V_O with 2 added H near the a-Al$_{2}$O$_{3}$/a-SiO$_{2}$ interface (d$_{int}$ = 5.2 Å (in a-Al$_{2}$O$_{3}$, from interface #1)) was studied in HSE06 (remark: one site in one model; includes a wider rearrangement of the stack; this method missed its lab check), where its ε(+2/0) − E$_{VBM}$, a-Al$_{2}$O$_{3}$ equals 4.30 eV.